| Formula | Space group | Case | Method | Result |
|---|---|---|---|---|
| Co₂Fe₃Mn₃ | No. 115 | - | PET-OMat-S (machine-learned potential) | formation energy 0.03 eV per atom |
| MoWTi₂S₈ | No. 156 | - | PBE | density of states within about 0.4 eV of the Fermi level 0.192 states/eV per atom |
| Rb₂Cs₂Cl₃Br | No. 99 | - | PBE | lattice constant a 5.874 Å; lattice constant c 8.329 Å; density 3.600 g/cm³; mean distance to the nearest neighbour 3.561 Å; shortest distance from Cl to its first shell of neighbours 3.522 Å; longest distance from Cl to its first shell of neighbours 4.331 Å |
| SnSi₃O₈ | No. 71 | -1.5% isotropic strain within the (010) plane | r2SCAN+D3(BJ)-ATM | energy relative to the unstrained cell 8.838 meV/atom; mean in-plane stress, positive in tension -11.07 GPa |